ScMoO$_3$ (space group R$\bar{3}$, no. 148) by r²SCAN+U → formation energy -2.91 eV per atom
selenium dioxide (SeO$_2$) (space group Ama2, no. 40) by r²SCAN+rVV10 → formation energy -0.75 eV per atom; vs experiment: SeO2 (tetragonal, P42/mbc): formation enthalpy -225.4 kJ/mol (298.15 K)
Lu$_4$O$_5$ (space group C2, no. 5) by r²SCAN → formation energy -3.51 eV per atom
PtOF2 (space group Cc) by r²SCAN+rVV10 → formation energy -1.06 eV per atom
ScSbF$_6$ (space group Pna2$_1$, no. 33) by r²SCAN+rVV10 → formation energy -3.38 eV per atom
MnFe$_3$Al (space group P2$_1$/c, no. 14) by r²SCAN → formation energy -0.09 eV per atom
CaLaNi10 (space group P6/mmm) by r²SCAN → formation energy -0.16 eV per atom
PtInSi2 (space group P21/m) by r²SCAN → formation energy -0.35 eV per atom
Sc$_3$Ni$_5$Cu$_7$Cd$_3$ (space group P3m1, no. 156) by r²SCAN+rVV10 → formation energy -0.28 eV per atom
Zr$_3$Nb$_2$Sn$_2$As (space group I4/m, no. 87) by r²SCAN → formation energy -0.54 eV per atom
monoclinic tricobalt tetraselenide by r²SCAN+rVV10 → formation energy -0.32 eV per atom; vs experiment: Co0.75Se (alloy, γ): formation enthalpy -54.5 kJ/mol (298.15 K, recalculated from 700 K with estimated heat capacity, electrochemical cell EMF)
Sr$_3$Cu$_2$Tc$_3$O$_{10}$ (space group P$\bar{1}$, no. 2) by r²SCAN+U → formation energy -2.15 eV per atom